Simulation summary

With PBEsol on r²SCAN geometries, we obtain for a zinc substitutional on carbon in cubic zirconium monocarbide [No. 225] (remark: not checked against measurements) a solution energy of Zn relative to bulk Zn and diamond of 2.96 eV.
With r²SCAN molecular dynamics, we obtain for one impact of a neutral 5 eV Cl atom on single WS$_{2}$ sheet (incident along the normal, on a line that passes 0.49 Å from S at the top and 1.42 Å from W 1.6 Å below the top, slab at 0 K, depths below the host's highest atom, negative above it) (remark: one trajectory, not a mean) an E$_{kin}$,proj(t = 1.3 fs) of 5.30 eV, an E$_{kin}$,proj(t = 13 fs) of 5.47 eV, an E$_{kin}$,proj(t = 24.4 fs) of 5.66 eV, an E$_{kin}$,proj(t = 36.1 fs) of 4.39 eV, an E$_{kin}$,proj(t = 44.6 fs) of 1.35 eV and an E$_{kin}$,proj(t = 70.2 fs) of 0.31 eV.
With harmonic transition-state theory on rev-vdW-DF2, we obtain for the reaction Ir(Me-amd)(CO)2* → Ir(Me-amd)(CO)* + CO* on Ir(111) precovered with 11.2 Al per nm² (1.61 nm² cell, Me-amd: N,N'-dimethylacetamidinate) (remark: this method missed its lab check on clean surfaces' barriers; the barrier may be far too high, as the path may not begin at the reactant's lowest pose; the surface itself rearranges; the search may have missed a lower arrangement of the layer; may be too fast, as any rise to the separated fragments isn't counted) a log10 of the reactive sticking coefficient at 300 °C of 0.0.
With ωB97M-V/SMD//B3LYP-D4, we obtain for the first intermediate of Si–O bond scission in SiF$_{3}$-OSi(OH)$_{3}$ (SiO$_{2}$ cluster model) by H$_{3}$PO$_{4}$ in water (2 further explicit waters, etchant at 1 mol/L, associative path; at this point: adduct) a WBI(Si–O_leaving) of 0.68, an IAO charge on the central Si atom of 2.04 e and a leaving O atom charge (IAO) of -1.02 e.
Calculations on ZnSe (F-43m) with Br on 6.25% of the Se sites (1.4×10²¹ cm⁻³) (periodic array of neutral dopants, at the undoped r2SCAN lattice, no spin-orbit coupling) with LAK on r²SCAN geometries (remark: the same calculation in HSE06 missed its lab check) yield a theoretical ΔE$_{g}$ (undoped host, same electron density, jellium background) of -0.012 eV.
Calculations on the reaction Mg(NH2)2* → Mg vacancy + Mg(NH2)2(g) at a top Mg atom (originally bonded to 5 F) on MgF2(110) (1.58 nm² cell) with ωB97M-V//r²SCAN+rVV10 (remark: not checked against measurements; a state may be metastable) yield an E$_{des}$ of the etch product of 5.00 eV.
Calculations on cubic Al$_{2}$Sc [No. 227] with r2SCAN meta-GGA (remark: not checked against measurements) yield an area-normalized bulk ballistic conductance G$_{bal}$/A along [110] at 300 K of 0.544 ×10¹⁵ S/m².
With transition-state theory on RPBE//r²SCAN+rVV10, we obtain for the reaction W(CO)6 → W(CO)5* + CO* (dissociative adsorption) on adsorbate-free Au(111) (1.16 nm² cell) (remark: r2SCAN+rVV10 missed its lab check on barriers; a barrierless path may exist) a log10 of the reaction rate per free site in s⁻¹ from the gas at 1 Torr and 100 °C of -31.0, a log10 of the reaction rate per free site in s⁻¹ from the gas at 1 Torr and 200 °C of -24.4, a log10 of the reaction rate per free site in s⁻¹ from the gas at 1 Torr and 300 °C of -20.1 and a log10 of the reaction rate per free site in s⁻¹ from the gas at 1 Torr and 400 °C of -17.0.
Calculations on the reaction CC(O)CHC(CF2)O* → CCCHC(CF2)O* + O* on Al/Cu-terminated θ-CuAl2(101) with r²SCAN+rVV10//rev-vdW-DF2 (remark: the same calculation in rev-vdW-DF2 missed its lab check) yield an E$_{a}$ from the adsorbed reactant of 1.10 eV.
Calculations on F-43m InSb containing 4.5×10²⁰ cm⁻³ of Ge_In defects (3.12% of In sites) (periodic array of neutral dopants, at the undoped r2SCAN+rVV10 lattice, no spin-orbit coupling) with LAK on r²SCAN geometries (remark: the same calculation in HSE06 missed its lab check) yield a theoretical ΔE$_{g}$ (undoped host, same electron density, jellium background) of -0.006 eV.
With RPBE on rescaled r²SCAN geometries, we obtain for a freestanding 1.24-nm-thick (111)-oriented thin film of orthorhombic titanium disilicide [No. 70] (with a the shortest axis and c the longest, 20 atomic layers, both faces Si-terminated and cut 0.28 Å above the next Si layer, with 4.4 O atoms/nm² adsorbed in an ordered layer on the top face, 300 K, current along [1-10]) (remark: not checked against measurements; partly reconstructed from the ideal cut) a ballistic conductance per unit width at E − E$_{F}$ = -0.2 eV of 7.39 G₀/nm, a ballistic conductance per unit width at E − E$_{F}$ = -0.1 eV of 6.70 G₀/nm, a ballistic conductance per unit width at E − E$_{F}$ = +0.1 eV of 5.90 G₀/nm and a ballistic conductance per unit width at E − E$_{F}$ = +0.2 eV of 5.05 G₀/nm.
Calculations on hexagonal ZnO (P63mc) with Re substituting for 2.78% of the Zn atoms (1.2×10²¹ cm⁻³) (periodic array of neutral dopants, at the undoped r2SCAN lattice, lowest competing form, site symmetry m) with r2SCAN meta-GGA (remark: not checked against measurements) yield a relative energy versus the ground-state form with site point symmetry 1 of 0.17 eV, an average bond length around Re of 2.024 Å, a distance from Re to its closest neighboring atom of 1.842 Å, a largest distance from Re to a nearest neighbor of 2.116 Å, a displacement of the Re atom from its ideal lattice site of 0.56 Å and a magnetic moment per dopant atom of 1.17 μ_B.
Calculations on an interstitial carbon atom in tetragonal TiAlN$_{2}$ [No. 141] (most stable site, C taken from diamond) with r²SCAN+rVV10 on rescaled r²SCAN geometries (remark: not checked against measurements) yield a solution energy E$_{sol}$ excluding zero-point energy of 4.77 eV.
With r2SCAN meta-GGA, we obtain for Au on Re's site at the I2 stacking fault on (0001) in Re [P63/mmc] a gold Bader net charge at the nearest site to the fault plane of -0.74 e, a distance between gold and its closest atom, for Au on the site nearest the fault plane of 2.771 Å, a net atomic charge of Au from Bader analysis, far from the fault of -0.78 e, an Au nearest-neighbour distance far from the fault plane of 2.757 Å and a ΔV$_{rel}$ at a site remote from the fault plane of 1.3 Å³.
Calculations on an O atom (bonded to 3 Ga; 3.69 Å from the defect) at interstitial H (charge -1; as H on metal; nearest metals Ga at 1.7 Å, Ga at 2.0 Å, In at 3.1 Å, In at 3.1 Å and In at 3.3 Å) in amorphous InGaO_x (In/Ga = 1/1) with r2SCAN meta-GGA (remark: such values missed their lab check; a learned potential made the glass; usually not the lowest form at this charge) yield a nuclear quadrupole coupling constant C_Q of ¹⁷O of 5.03 MHz and an EFG asymmetry parameter η of 0.50.
Calculations on a Si vacancy near the interface of Al2O3 on 4H-SiC(0001) (0.8 Å into the 4H-SiC from interface 1, the Si face, (0001), of 4H-SiC against Al2O3, at a site bonded to 3 C + 1 O) with HSE06 hybrid DFT (remark: one site in one model; the defect moves or rebonds away from this site; not converged with the cell's size; this method missed its lab check) yield a (+2/-4) charge transition level above the VBM of 4H-SiC of 1.63 eV, a +2/-4 defect level measured down from the conduction-band bottom of 4H-SiC of 1.51 eV, a thermodynamic charge-state transition energy (+2/-4) measured from the valence band top of amorphous Al$_{2}$O$_{3}$ of 3.23 eV and a conduction band minimum of amorphous Al$_{2}$O$_{3}$ minus the (+2/-4) charge transition level of 2.21 eV.
With transition-state theory on rev-vdW-DF2//r²SCAN+rVV10, we obtain for the reaction Ge-H* + SiCl4 → Ge-Cl* + SiHCl3 (ligand's swap with surface hydrogen) on Ge(100)-(2×1), with one H on each dimer atom (1.28 nm² cell) (remark: not checked against measurements) a log10 of the reaction rate per free site in s⁻¹ from the gas at 1 Torr and 100 °C of -13.3, a log10 of the reaction rate per free site in s⁻¹ from the gas at 1 Torr and 200 °C of -10.2, a log10 of the reaction rate per free site in s⁻¹ from the gas at 1 Torr and 300 °C of -8.1, a log10 of the reaction rate per free site in s⁻¹ from the gas at 1 Torr and 400 °C of -6.6, a log10 of the rate coefficient in s⁻¹ for crossing the barrier out of the adsorbed state at 100 °C of -5.5 and a log10 of the rate coefficient in s⁻¹ for crossing the barrier out of the adsorbed state at 200 °C of -1.8.
With HSE06 on r²SCAN+rVV10 geometries, we obtain for polar orthorhombic (Pca21) HfO2 with La on 6.25% of the cation sites and compensating vacancies on 1.56% of the O sites ((001) film at -1% biaxial strain, one quasi-random Hf30La2O63 cell, uniform polarization reversal through the tetragonal structure) (remark: the tetragonal structure is distorted) a theoretical E$_{gap}$ (at the transition state) of 5.8 eV.
Calculations on polar orthorhombic (Pca21) HfO2 with Y on 6.25% of the cation sites and compensating vacancies on 1.56% of the O sites ((111) film at -1% biaxial strain, one quasi-random Hf30Y2O63 cell, uniform polarization reversal with the polar and spacer layers swapping roles) with DFT-LDA (remark: not checked against measurements) yield an activation barrier for ferroelectric switching of 59.2 meV per formula unit, an E$_{reversed}$ − E$_{initial}$ (dopants fixed in place) of 19.3 meV per formula unit and a ½ΔP on switching, c-axis component of 54.1 μC/cm².
Calculations on polar orthorhombic (Pca21) Hf$_{0.5}$Zr$_{0.5}$O$_{2}$ with Ge on 3.12% of the cation sites and Ti on 3.12% of the cation sites (stress-free, one quasi-random Hf15Zr15GeTiO64 cell, uniform polarization reversal with the polar and spacer layers swapping roles) with DFT-LDA (remark: the same calculation in r2SCAN+rVV10 missed its lab check; another path to the same state is lower; real films switch at far lower fields) yield a homogeneous-switching coercive field from the path's steepest slope, forward of 16.6 MV/cm and an E$_{c}$ (intrinsic, max. path slope, backward) of 17.0 MV/cm.
With r²SCAN on r²SCAN+rVV10 geometries, we obtain for a C atom (in C2H5; bonded to 3 H and C) of reacted AlEt3 (split into C4H10Al (on Ga and O) and C2H5 (on Ga)) on clean β-Ga$_{2}$O$_{3}$(010) slab (coverage 0.73 per nm²) (remark: the surface is metastable, as it has a lower form; other products may be lower) a ground-state QTAIM charge of C of 0.00 e, a final-state partial charge on C from Bader analysis, including the charge of the core hole of -1.06 e and a change in adsorbate Bader electron population from the ground state to the core-hole state (overestimates electron transfer) of 0.23.
With HSE06 on r²SCAN geometries, we obtain for a Ga atom (bonded to 4 O; 2.59 Å from the defect) at an O vacancy holding one H (charge -1; as H on metal; the missing O was bonded to 1 In, 1 Ga and 1 Zn; nearest metals Zn at 1.7 Å, In at 1.9 Å, Ga at 2.3 Å, Ga at 2.6 Å and Ga at 3.1 Å) in amorphous InGaZnO4 (remark: such values missed their lab check; a learned potential made the glass; it may ionize in a larger cell; metals trap two of the electrons, and in HSE06 such forms are almost never as stable as charge +1) a gallium-71 quadrupolar coupling C_Q of -20.3 MHz.
With HISS, we obtain for interstitial H in amorphous In-Ga-Sn oxide (In:Ga:Sn = 4:1:1) (155-atom sample no. 5, Fermi level at the conduction band minimum, against ½H2) (remark: a learned potential made the glass; the activation energy is too high, to judge by measurements on In-Ga-Zn oxides) a formation plus migration energy for long-range diffusion, from the lowest-energy site, charge state +1 of 0.14 eV.
With RPBE, we obtain for a silicon dangling bond back-bonded to three silicon atoms near the interface of HfO$_{2}$ with Si(001) (0.7 Å into the Si from interface 2, the lower (001) face of Si against HfO2, total charge 0, reaction: Si-H → bare Si + H on a nearby anion) (remark: one path at one site in one model; the same calculation in HSE06 missed its lab check) a forward energy barrier of 1.09 eV, a reverse energy barrier of 0.78 eV and a reaction energy of 0.30 eV.
With optB88-vdW//rev-vdW-DF2, we obtain for the reaction Hf(HCl)CpNCl2* → HfCpNCl2* + HCl* on Hf/N-terminated HfN(100) (remark: the same calculation in rev-vdW-DF2 missed its lab check; an adsorbate's ring lies on the surface, and has nearly left its metal; freeing the products takes more than this barrier; only an estimate, as no saddle converged; a reactant or product has no intact minimum) an E$_{a}$ from the adsorbed reactant of 0.19 eV.
Calculations on oxygen vacancy near the SiO$_{2}$/Si(111) interface (0.6 Å into the amorphous SiO2 from interface 1, at a site bonded to 2 Si) with HSE06 hybrid DFT (remark: one site in one model; one charge is only metastable; this method missed its lab check) yield an ε(+2/+1) − E$_{VBM}$, Si of -0.25 eV, a (+2/+1) charge transition level below the CBM of Si of 1.37 eV, a thermodynamic charge-state transition energy (+2/+1) measured from the valence band top of amorphous SiO$_{2}$ of 3.26 eV, a conduction band minimum of amorphous SiO$_{2}$ minus the (+2/+1) charge transition level of 4.21 eV, an ε(+2/0) − E$_{VBM}$, Si of -0.56 eV and a (+2/0) charge transition level below the CBM of Si of 1.69 eV.
Calculations on a near-interface V_Ga at HfO$_{2}$/GaAs(110) (3.3 Å into the GaAs from interface 2, the lower (110) face of GaAs against HfO2, at a site bonded to 4 As) with TASK (remark: one site in one model; the defect moves or rebonds away from this site; includes a wider rearrangement of the stack; not converged with the cell's size; the same calculation in HSE06 missed its lab check) yield a defect effective U parameter centered on charge state +2 of -0.48 eV and a defect effective U parameter centered on charge state +1 of 0.76 eV.
With r2SCAN meta-GGA, we obtain for an In atom (bonded to 6 O; 3.89 Å from the defect) at interstitial H (charge -1; as H on metal; nearest metals Zn at 1.6 Å, Zn at 1.7 Å, Zn at 3.2 Å, Zn at 3.2 Å and Zn at 3.2 Å) in amorphous InZnO_x (In/Zn = 1/2) (remark: such values missed their lab check, which had only other elements; a learned potential made the glass; usually not the lowest form at this charge) a ¹¹⁵In C_Q of 171 MHz and an EFG asymmetry parameter η of 0.77.
Calculations on GB diffusion of Ca in the Σ5 (210)[001] symmetric tilt GB of fcc Rh with RPBE (remark: the same calculation in r2SCAN missed its lab check; may depend on the cell's width) yield a Ca interstitial/interstitialcy migration energy, [001] direction of 1.96 eV and a Ca interstitial/interstitialcy migration energy, [1-20] direction of 2.25 eV.
Calculations on an H atom (neighbours In at 1.83 Å (which has 4 O), In at 2.13 Å (5 O); nearest O at 2.83 and 2.86 Å) at an O vacancy holding one H (charge 0; as H on metal; the missing O was bonded to 3 In; nearest metals In at 2.0 Å, In at 2.3 Å, Zn at 2.8 Å, In at 2.8 Å and Zn at 3.2 Å) in amorphous InZnO_x (In/Zn = 1/1) with LAK on r²SCAN geometries (remark: a learned potential made the glass; it may ionize in a larger cell; this form is never the stable one in HSE06) yield a s contribution to the local spin moment in the PAW sphere of 0.008 electrons.
With r²SCAN+rVV10, we obtain for a bilayer of MoSSe (S-Mo-Se from the bottom) on MoSSe (Se-Mo-S from the bottom) with its upper layer shifted 1/6 of the cell's long diagonal from AbA AbA stacking (at +4% biaxial strain, sites lettered from the bottom, anions in capitals, AbA BcB is at 1/3) (remark: not checked against measurements) a relative stacking energy (AbA BcB set to zero) of 55.13 meV per unit cell, an interlayer separation measured between the facing planes of atoms of 3.411 Å and a potential step ΔV (upper minus lower vacuum) of -12.0 mV.
With r2SCAN meta-GGA, we obtain for a defect pair of a native nitrogen interstitial and a scandium substitutional on gallium in gallium(III) nitride (in its lowest form at each charge) (remark: not checked against measurements) a lowest eigenvalue of the elastic dipole tensor in charge state -1, with the Fermi level at the VBM (positive for lattice expansion) of 14.3 eV, a median eigenvalue of P$_{ij}$ for q = -1 and E$_{F}$ = E$_{v}$ (positive = lattice expansion) of 17.1 eV and a highest principal component of the elastic dipole tensor, P$_{max}$ (charge state -1, Fermi level at the valence band maximum, positive for expansion of the host) of 29.1 eV.